{"formula": "Bi2SnPt2", "sg": "P2_1/m", "xc": "r2SCAN+rVV10", "states at Fermi level with spin-orbit coupling [per eV per atom]": 0.40}
{"formula": "NpUBr6", "sg": "C2/m", "xc": "r2SCAN+rVV10 shifted to the HSE06 gap", "refractive index at long wavelengths": 1.90, "electronic permittivity": 3.61, "refractive index at 589 nm": 1.98, "birefringence at long wavelengths": 0.105, "birefringence at 589 nm": 0.142, "onset of direct absorption at 1 per μm [eV]": 2.51}
{"formula": "Ni2La5Ge5", "sg": "C2/m", "xc": "DFT-r2SCAN", "mean Bader charge (La) [e]": 1.41, "mean Bader charge (Ni) [e]": -0.59, "mean Bader charge (Ge) [e]": -1.17}
{"formula": "PuLiRb2Br5", "sg": "Cmc2_1", "xc": "r2SCAN+U", "mean Bader charge (Rb) [e]": 0.85, "mean Bader charge (Li) [e]": 0.90, "mean Bader charge (Pu) [e]": 1.50, "mean Bader charge (Br) [e]": -0.82}